DFT results

According to PBEsol, Ag3In4Sb in #6 ([100], [010] shear strain component = +1.5%) has an average nearest-neighbour interatomic distance of 2.804 Å, a minimum first-shell distance around Sb of 2.803 Å and a d_max from Sb to its first coordination shell of 3.003 Å. According to PBE, ZrSn2GeSi2N8 in #6 (uniaxially strained by -4.5% along [001], zero transverse strain) has an average nearest-neighbour interatomic distance of 1.842 Å, a minimum first-shell distance around Ge of 1.825 Å and a d_max from Ge to its first coordination shell of 1.884 Å. According to PBEsol, TiO2 (titanium dioxide) in #180 ([1-100], [11-20] shear strain component = +3%) has an average nearest-neighbour interatomic distance of 1.807 Å, a minimum first-shell distance around O of 1.805 Å and a d_max from O to its first coordination shell of 1.812 Å. According to PBE, an atomically thin sheet of ZrSnTe4 has an average nearest-neighbour interatomic distance of 2.923 Å, a height difference Δz between the highest and lowest atoms of 3.575 Å, an a of 3.980 Å, a lattice parameter b of 7.261 Å and an average nearest-neighbor distance at the 3-coordinate Te site of 2.955 Å. At the LDA level, WGeSi in #63 (uniaxially strained by +1.6% along [100], zero transverse strain) shows an average nearest-neighbour interatomic distance of 2.615 Å, a minimum first-shell distance around W of 2.619 Å and a d_max from W to its first coordination shell of 2.713 Å. At the PBEsol level, an atomically thin sheet of BiInTe3 shows an average nearest-neighbour interatomic distance of 2.986 Å, a height difference Δz between the highest and lowest atoms of 7.193 Å, an a of 4.282 Å and a Te-site bond distance averaged over the first neighbor shell of 3.063 Å. At the PBEsol level, wurtzite InN in P63mc (+2.4% uniaxial strain along [0001], other dimensions held) shows an average nearest-neighbour interatomic distance of 2.168 Å, a minimum first-shell distance around In of 2.168 Å and a d_max from In to its first coordination shell of 2.186 Å. At the r2SCAN level, a sheet of SnSe2 shows an average nearest-neighbour interatomic distance of 2.716 Å, a height difference Δz between the highest and lowest atoms of 3.146 Å, an a of 3.834 Å and an average nearest-neighbor distance at the 3-coordinate Se site of 2.716 Å. At the rev-vdW-DF2 level, Cu2SSe in #99 shows an average nearest-neighbour interatomic distance of 2.340 Å, an a of 3.720 Å and an average nearest-neighbor distance at the 8-coordinate Cu site of 2.502 Å. At the r2SCAN level, YTiO3 in #221 (in the YAlO3 lattice) shows an average nearest-neighbour interatomic distance of 1.993 Å and an average nearest-neighbor distance at the 6-coordinate Ti site of 1.841 Å. At the r2SCAN level, an atomically thin sheet of CaCl2 (calcium chloride) (isotropic in-plane strain of +1.2%) shows an average nearest-neighbour interatomic distance of 2.764 Å, a height difference Δz between the highest and lowest atoms of 2.764 Å, a minimum first-shell distance around Ca of 2.764 Å and a d_max from Ca to its first coordination shell of 2.764 Å. At the r2SCAN level, HfGeO4 in I41/a (+6.75% shear strain between [100] and [001]) shows an average nearest-neighbour interatomic distance of 1.830 Å, a minimum first-shell distance around Hf of 2.100 Å and a d_max from Hf to its first coordination shell of 2.346 Å. At the PBE+D3(BJ) level, HfCl4 (hafnium tetrachloride) in #13 ([010], [001] shear strain component = +4.5%) shows an average nearest-neighbour interatomic distance of 2.384 Å, a minimum first-shell distance around Cl of 2.316 Å and a d_max from Cl to its first coordination shell of 2.660 Å. According to r2SCAN, PdAl in #221 (in the PdIn lattice) has an average nearest-neighbour interatomic distance of 2.833 Å and an average nearest-neighbor distance at the 8-coordinate Al site of 2.833 Å. According to PBEsol, TaNb3P4 in #5 (+3% (001) biaxial strain, out-of-plane dimension fixed) has an average nearest-neighbour interatomic distance of 2.537 Å, a minimum first-shell distance around Nb of 2.537 Å and a d_max from Nb to its first coordination shell of 2.605 Å. According to PBE, Ba2Zr2N3F3 in #8 (in the Ba2Ti2N3F3 lattice) has an average nearest-neighbour interatomic distance of 2.198 Å and a Zr-site bond distance averaged over the first neighbor shell of 2.074 Å. According to r2SCAN, Zn2As2O7 (zinc pyroarsenate) in #12 (+2% (010) biaxial strain, out-of-plane dimension fixed) has an average nearest-neighbour interatomic distance of 1.761 Å, a minimum first-shell distance around O of 1.691 Å and a d_max from O to its first coordination shell of 1.727 Å. According to PBEsol, hexagonal La2O3 in P-3m1 (+3% biaxial strain in the (0001) plane, other dimensions held) has an average nearest-neighbour interatomic distance of 2.477 Å, a minimum first-shell distance around La of 2.406 Å and a d_max from La to its first coordination shell of 2.763 Å. According to PBE, In3Cu5O4 in C2 (+2.25% biaxial strain in the (100) plane, other dimensions held) has an average nearest-neighbour interatomic distance of 1.991 Å, a minimum first-shell distance around Cu of 1.845 Å and a d_max from Cu to its first coordination shell of 1.862 Å. According to PBE, Pr3ZnC in Pm-3m (on the lattice of Pr3CdC) has an average nearest-neighbour interatomic distance of 2.734 Å and an average nearest-neighbor distance at the 12-coordinate Zn site of 3.570 Å. According to PBEsol, CsKMnF6 in F-43m (on the lattice of CsRbMnF6) has an average nearest-neighbour interatomic distance of 2.102 Å and an average nearest-neighbor distance at the 12-coordinate K site of 3.093 Å. According to PBEsol, CsBr (cesium bromide) in #225 (in the CsI lattice) has an average nearest-neighbour interatomic distance of 3.816 Å and an average nearest-neighbor distance at the 6-coordinate Br site of 3.816 Å. At the PBE level, an atomically thin sheet of ZrSeTe shows an average nearest-neighbour interatomic distance of 2.796 Å, a height difference Δz between the highest and lowest atoms of 3.761 Å, an a of 3.819 Å, a lattice parameter b of 6.596 Å and an average nearest-neighbor distance at the 6-coordinate Zr site of 2.832 Å. At the PBE level, GdV2Ge2 in I4/mmm (on the lattice of GdMn2Ge2) shows an average nearest-neighbour interatomic distance of 2.578 Å and an average nearest-neighbor distance at the 4-coordinate V site of 2.486 Å.